PBEsol on HSE06 geometries gives Tc on Si's site in diamond cubic Si [Fd-3m] (charge +1, spin 1, about Td symmetry) (remark: not fully relaxed; another electronic state than HSE06's; not a gapped ground state in this method) a total silicon spin population of 1.50 electrons and a total technetium spin population of 0.50 electrons.